First-principles data

Within r²SCAN, a PtFe₅(112) slab (space group Cmmm) is found to have a γ_surf of 2.55 J m⁻². Within r²SCAN, the (10-11) surface of Ca5CuSi3 (space group P63/mcm) (remark: perhaps lowered by a distortion) is found to have a γ_surf of 0.48 J m⁻². a ZrSrN₂(101) slab (space group P4/nmm) was studied in r2SCAN+rVV10, where its γ_surf equals 1.34 J m⁻². Within r²SCAN, a Ca₂SiSe₄(211) slab (space group Pnma) is found to have a γ_surf of 0.53 J m⁻². a Hg₂GeSiP₄(211) slab (space group I4̄) was studied in r²SCAN, where its γ_surf equals 0.69 J m⁻². a Pt₃Hf(100) slab (space group Pmmn) was studied in r²SCAN, where its γ_surf equals 1.95 J m⁻². Within r²SCAN, the (001) surface of Mg2PdIn2 (space group I4/mmm) is found to have a γ_surf of 0.42 J m⁻². a L12 Zn₃Mn(110) slab was studied in r²SCAN, where its γ_surf equals 1.29 J m⁻².